Simulation summary

Crystal; Space group; Case; Theory; V/N [Å³/atom]
GaCs4I5; I4, tetragonal; -; r2SCAN; 54.9
Nb2C; P-3m1; +2.4% biaxial strain in the (10-10) plane; LAK; 15.2
Sc5Y3O4; C2, monoclinic; -; HSE06; 17.3
BiSbO3; Pna21, orthorhombic; +3% uniaxial strain along [100]; SevenNet-0 (machine-learned potential); 18.7